Calculated properties

| Compound | Case | Functional | Remark | Defect formation energy in charge state -1 [eV] | Defect formation energy in charge state -2 [eV] |
|---|---|---|---|---|---|
| interstitial O near the interface of amorphous HfO2 on amorphous In2O3 | 2.3 Å into the amorphous In2O3 from interface 2, bonded to 1 In + 1 O at charge +2, bonded to 3 In at charge -2, Fermi level at the VBM of amorphous In2O3, against O2 molecules | HSE06 | one site in one model; the defect moves or rebonds away from this site; not converged with the cell's size; its depth differs with its charge; not checked against measurements | 3.44 | 5.16 |